DFT results

crystal & space group & method & formation energy from the elements [eV/atom] \\
\hline
Rb2PBr5 & I4mm & PET-OMat-S (machine-learned potential) & -1.19 \\